DFT results

At the PBEsol level, layered Al-doped Pca2₁ HfO2, Al on 6.25% of cation sites filling adjacent cation planes ⊥ b in turn, with compensating vacancies on 1.56% of O sites (Hf30Al2O63 cell at zero stress, coherent polarization reversal in which polar layers become spacers and vice versa) (remark: not checked against measurements; another path to the same state is lower) shows a switching barrier of 62.4 meV per formula unit.